First-principles data

HfPb2 (space group No. 63) by TM -> mean density of states in a window of roughly ±0.2 eV centred on EF 0.390 states/eV per atom